{"compound": "NbW", "space_group": "Cmmm", "method": "DFT-PBE", "remark": "without LO-TO splitting", "highest-frequency Γ mode without LO–TO splitting [cm-1]": 225}
{"compound": "PdAg3Cu2Sn2", "space_group": "Pm", "method": "PET-MAD-S 1.6 (machine-learned potential)", "remark": "without LO-TO splitting", "highest-frequency Γ mode without LO–TO splitting [cm-1]": 180}
{"compound": "OsSi", "space_group": "P2_13", "system": "lattice parameters set to FeSi values", "method": "DFT-PBE", "remark": "without LO-TO splitting", "highest-frequency Γ mode without LO–TO splitting [cm-1]": 585}
{"compound": "AlGa", "space_group": "P4/mmm", "system": "at 8 GPa", "method": "MACE-MPA-0 (machine-learned potential)", "remark": "without LO-TO splitting", "highest-frequency Γ mode without LO–TO splitting [cm-1]": 286}